First-principles data

Compound & Case & Method & Remark & Result \\
\hline
interstitial H near the interface of Al2SiO5 on GaN(0001) & 1.8 Å into the amorphous Al2SiO5 from interface 1, the Ga face, (0001), of GaN against Al2SiO5, bonded to 1 O at charge +1, bonded to 1 Si at charge -1 & TASK & one site in one model; a metastable level in HSE06; includes a wider rearrangement of the stack; the H stays a proton, with its electrons on the stack's own atoms; not converged with the cell's size; the same calculation in HSE06 missed its lab check & transition level above valence band of GaN (0/-1) 0.75 eV \\
Ga vacancy near the SiO$_2$/GaN(1$\bar{1}$00) interface & d = 3.4 Å from interface 2 into GaN, NN: 4 N & r²SCAN & one site in one model; the defect moves or rebonds away from this site; the same calculation in HSE06 missed its lab check & transition level above valence band of GaN (+3/+2) 0.41 eV; transition level above valence band of GaN (+2/0) 0.14 eV \\
C on N's site near the interface of Si3N4 on the polar faces of GaN & 1.4 Å into the GaN from interface 1, the Ga face, (0001), of GaN against Si3N4 & TASK & one site in one model; the same calculation in HSE06 missed its lab check & transition level above valence band of GaN (+1/0) 0.09 eV; transition level above valence band of GaN (0/-1) 0.64 eV \\
gallium vacancy near the heterointerface of pseudomorphic Al$_{0.25}$Ga$_{0.75}$N grown on GaN(0001) & in Al$_{0.25}$Ga$_{0.75}$N, 4.2 Å from interface 1 (GaN (0001), Ga face, against Al$_{0.25}$Ga$_{0.75}$N), 4 N first neighbours & HSE & one site in one model; the defect moves or rebonds away from this site; not converged with the cell's size; this method missed its lab check & transition level above valence band of GaN (+4/+3) 0.07 eV; transition level below conduction band of GaN (+4/+3) 3.14 eV; transition level above valence band of Al0.25Ga0.75N (+4/+3) 0.25 eV; transition level below conduction band of Al0.25Ga0.75N (+4/+3) 3.46 eV; transition level above valence band of GaN (+3/0) 0.81 eV; transition level below conduction band of GaN (+3/0) 2.40 eV \\
gallium vacancy near the heterointerface of pseudomorphic Al$_{0.5}$Ga$_{0.5}$N grown on GaN(0001) & 4.2 Å deep in GaN from interface 2, the N-polar (000$\bar{1}$) face of GaN in contact with Al$_{0.5}$Ga$_{0.5}$N, 4-fold N coordinated & r²SCAN & one site in one model; one charge is only metastable; the defect moves or rebonds away from this site; the same calculation in HSE06 missed its lab check & transition level above valence band of GaN (+4/+3) -0.41 eV \\